prereaction complex for the ligand exchange NiCl2(g) + AlH(CH3)2(g) → NiHCl(g) + Al(CH3)2Cl(g), triplet / ωB97X-D3(BJ) / length of the Ni–Cl bond that is cleaved in the reaction: 2.24 Å / Mayer bond order of the reaction's scissile Ni–Cl bond: 0.64 / length of the Al–H bond that is cleaved in the reaction: 1.58 Å / Mayer bond order of the reaction's scissile Al–H bond: 0.95 / Ni-H internuclear distance for the bond formed in going from reactants to products: 3.44 Å / Mayer bond index of the Ni-H bond that the reaction creates: 0.00